Task: estimate the DFT-r2SCAN result for the Lu adatom on the Lu-terminated C15 Al2Lu(100) surface (bulk-terminated, minimum-surface-energy termination) (remark: not checked against measurements; its lowest form is Lu on Al's site plus Al adatom; uses lower magnetic states in which it wasn't relaxed; this ideal face wouldn't be stable in equilibrium).
Answer: Vineyard attempt frequency (along the slower of two perpendicular surface axes) 8.2 THz and magnitude of the saddle's imaginary frequency (along the slower of two perpendicular surface axes) 0.8 THz

Task: estimate the DFT-r2SCAN result for the Cu adatom on Al/Cu-terminated C2/m CuAl(20-1) (ideal cut, cell with β = 125°) (remark: not checked against measurements; a lower path may exist; a lower form of the defect may exist; another, rearranged cut of this plane is lower; this ideal face wouldn't be stable in equilibrium).
Answer: harmonic TST attempt frequency for the hop across [0-10] 16 THz and unstable-mode frequency at the saddle point, across [0-10] (magnitude) 1.9 THz

Task: estimate the DFT-r2SCAN result for the Ta adatom on Al/Ta-terminated D022 Al3Ta(112) (ideal cut) (remark: not checked against measurements; its lowest form is Ta on Al's site plus Al adatom; a lower path may exist; uses lower magnetic states in which it wasn't relaxed).
Answer: Vineyard prefactor for hopping along [11-1] 1.9 THz and magnitude of the imaginary frequency at the saddle point, along [11-1] 1.6 THz

Q: What does DFT-r2SCAN give for the Sc adatom on Al-terminated L12 Al3Sc(210) (bulk-terminated, minimum-surface-energy termination) (remark: not checked against measurements; uses lower magnetic states in which it wasn't relaxed; this ideal face wouldn't be stable in equilibrium)?
A: The Vineyard prefactor for hopping along [001] is 24 THz and the magnitude of the imaginary frequency at the saddle point, along [001] is 2.2 THz.

Task: estimate the DFT-r2SCAN result for the Au adatom on Al/Au-terminated fluorite AuAl2(110) (ideal truncation of the bulk crystal) (remark: not checked against measurements; may depend on the cell's size; this ideal face wouldn't be stable in equilibrium).
Answer: Vineyard prefactor for hopping along [-110] 0.36 THz and magnitude of the imaginary frequency at the saddle point, along [-110] 0.2 THz

Q: What does DFT-r2SCAN give for a single Si vacancy at the Si-terminated (021) surface of C49 HfSi2 (ideal truncation of the bulk crystal) (remark: not checked against measurements; another, rearranged cut of this plane is lower; this ideal face wouldn't be stable in equilibrium)?
A: The Vineyard prefactor for hopping along [100] is 37 THz and the magnitude of the imaginary frequency at the saddle point, along [100] is 2.7 THz.

Task: estimate the DFT-r2SCAN result for the Si vacancy on Si-terminated C40 TaSi2(10-11) (top atoms shifted to the lowest form found in the cut's own cell) (remark: not checked against measurements; its lowest form is 2 × Si vacancy plus Si adatom; a lower path may exist).
Answer: harmonic TST attempt frequency for the hop across [010] 26 THz and unstable-mode frequency at the saddle point, across [010] (magnitude) 3.1 THz

Q: What does DFT-r2SCAN give for the Si-site vacancy at the Si-terminated surface of the CsCl-type RuSi(111) slab (bulk-terminated, minimum-surface-energy termination) (remark: not checked against measurements; this ideal face wouldn't be stable in equilibrium)?
A: The frequency factor from Vineyard theory is 210 THz and the modulus of the imaginary vibrational frequency at the saddle point is 2.8 THz.